Simulation summary

When As2AuIn3Te2 [P-4m2] (applied [110]–[001] shear of +2.25%) is calculated with r2SCAN, the lowest zone-center optical phonon frequency (negative if imaginary) is 15.75 1/cm.
We ran MACE-MPA-0 (machine-learned potential) on AuCNb2 [R-3m] and found that its C44 is 56.94 GPa, its Voigt-Reuss-Hill Poisson ratio ν_VRH is 0.315, its longitudinal wave velocity of the polycrystalline aggregate is 4.409 km/s, its aggregate shear-wave velocity VS is 2.290 km/s and its Debye temperature from elastic constants is 308.2 K.
We ran r²SCAN0 on SrSnSe2 [Cm] and found that its cell volume per atom is 29.8 Å³ per atom.
When Al2GaN4Y [Cm] is calculated with PBEsol, the directionally averaged long-wavelength refractive index is 2.425.